Computed values

[HSE] GaAlTe3 [Cc, No. 9], +1% biaxial strain in the (100) plane: lowest optical-branch frequency at the BZ center (negative for an imaginary mode) = 36.72 cm^-1
[DFT-LDA] CuNa4CsO2Se [P4/mmm, No. 123]: volume per atom = 22.2 Å³ per atom
[r²SCAN] Mg2SeTe [R-3m, No. 166]: unit cell dimension a = 4.037 Å, c = 19.79 Å, density = 4.551 g cm⁻³, avg. NN distance r_NN = 2.825 Å, minimum distance from Se to its nearest neighbors = 2.793 Å, longest Se bond length in the first coordination shell = 2.793 Å
[HSE] VIrGa [P-62m]: volume per atom = 13.8 Å³ per atom
[GGA-PBEsol] PdTiSi [F-43m, No. 216]: isotropic shear modulus μ (Hill approximation) = 62.61 GPa, Young's modulus (Voigt–Reuss–Hill average) = 166.2 GPa, second-order elastic constant C11 = 212.0 GPa, second-order elastic constant C12 = 134.0 GPa, second-order elastic constant C44 = 86.01 GPa
[HSE] MnNa3H6 [R-3, No. 148]: lowest optical-branch frequency at the BZ center (negative for an imaginary mode) = -154.0 cm^-1
[r²SCAN] SrRuO3 [I4/mcm], -0.5% biaxial strain in the (110) plane: lowest optical-branch frequency at the BZ center (negative for an imaginary mode) = -96.74 cm^-1
[GGA-PBEsol] ilmenite-type ZnGeO3 [R-3, No. 148]: ω_max(Γ) of the simulation cell = 675.9 cm^-1